DFT results

Calculations on $\mathrm{Si_{As}}$ in rhombohedral MgNi$_2$AsO$_6$ [R3, rhombohedral] (sublattice concentration 1/4) with r2SCAN yield an a-axis lattice constant of 4.891 angstrom, a lattice parameter c of 13.53 angstrom, an average of the 6 shortest interatomic distances from the doping site of 1.798 angstrom and a volumetric strain based on volume per atom of -1.520 %. Calculations on $\mathrm{La_{Sr}}$ in tetragonal SrCa$_2$Ga$_2$ [I4/mmm, tetragonal] (sublattice concentration 1/5) with SOGGA (remark: doubtful: it includes the strain energy of another functional's geometry) yield an energy of substitution of 0.0 eV. Calculations on $\mathrm{Sn_{Pt}}$ (q = 0) in cubic Ta$_6$PtSn [Pm$\bar{3}$, cubic] (32-atom supercell, referenced to the pure elements) with SevenNet-0 (machine-learned potential) yield a defect formation energy of 1.3 eV. Calculations on $\mathrm{S_{Te}}$ (q = 0) in hexagonal ordered Mo$_{0.5}$W$_{0.5}$STe [P$\bar{6}$m2, hexagonal] (24-atom supercell, referenced to the pure elements) with rev-vdW-DF2 yield a defect formation energy of -1.5 eV. Calculations on $\mathrm{Se_{O}}$ (2-fold site) in trigonal ordered Ba$_{1.5}$Ca$_{0.5}$GeO$_4$ [P$\bar{3}$m1, trigonal] (sublattice concentration 1/16) with PBEsol (remark: doubtful: two programs disagree under PBEsol) yield an energy of substitution of 3.0 eV. Calculations on triclinic ScPd$_4$Au$_5$ [P$\bar{1}$, triclinic] with WC (remark: doubtful: it includes the strain energy of another functional's geometry) yield a ΔH$_f$ of -0.4 eV per atom. With BEEF-vdW, we obtain for trigonal Sr$_2$Cu$_3$Al$_6$ [P31m, trigonal] an electronic density of states near the Fermi level (within about 0.4 eV) of 0.445 states/eV per atom. Calculations on a (110)-oriented film of Zr$_3$RhN (~9 Å thick, indexed on the ordered crystal's axes, outermost Zr replaced by Sn) with PBEsol yield an electronic density of states near the Fermi level (within about 0.2 eV) of 0.673 states/eV per atom. With r2SCAN+rVV10, we obtain for the (100) face of tetragonal Nb$_8$Ni [I4/mmm, tetragonal] (14.3 Å thick film) a γ$_{surf}$ of 2.9 J/m2. With HSE06, we obtain for the (100) surface of HoSF [P4/nmm] (3.7 Å film) a magnetic moment per atom of 1.3 Bohr magnetons per atom. Calculations on $\mathrm{V_{S}}$ (q = 0) (site 5 of 5) in trigonal CdZn$_5$S$_5$Te [P3m1, trigonal] (36-atom supercell, referenced to the pure elements) with WC (remark: doubtful: it includes the strain energy of another functional's geometry) yield a defect formation energy of 4.6 eV. Calculations on trigonal Ta$_3$MoN$_2$ [P3m1, trigonal] with HSE06 yield an electronic density of states near the Fermi level (within about 0.4 eV) of 0.412 states/eV per atom.